Computed values

At the r2SCAN molecular dynamics level, the recoil ejection of AlO from the surface of (111)-oriented aluminum with 3.6 × 10¹⁴ oxygen atoms/cm² added to its bare surface (AlO with its shared ligands kicked outward normal to the surface, its Al bonded to 6 surface Al and 1 surface O atoms, its O atoms making 2 bonds to surface Al, Al 0.61 Å under the uppermost atom, 0.83 nm², 0 K, one run at 12.33 eV recoil) shows an AlO displacement along the outward normal at t = 63.91 fs of 3.53 Å, an AlO displacement along the outward normal at t = 77.68 fs of 4.02 Å, an AlO displacement along the outward normal at t = 93.59 fs of 4.51 Å, an AlO displacement along the outward normal at t = 112.84 fs of 5.03 Å, an AlO displacement along the outward normal at t = 133.06 fs of 5.54 Å and an AlO displacement along the outward normal at t = 152.97 fs of 6.01 Å.